Calculations on Mn_Ga-B_Ga in GaN (charge +1, spin 3/2, about C1 symmetry, nucleus: Ga with 4 N at 1.93 to 2.01 Å, 3.24 Å from the atom with the most spin) with PBEsol on HSE06 geometries (remark: the isotropic part lacks core polarization) yield an isotropic ⁶⁹Ga hyperfine coupling a of 25.0 MHz and an axial ⁶⁹Ga hyperfine coupling b (A∥ = a + 2b) of 2.13 MHz.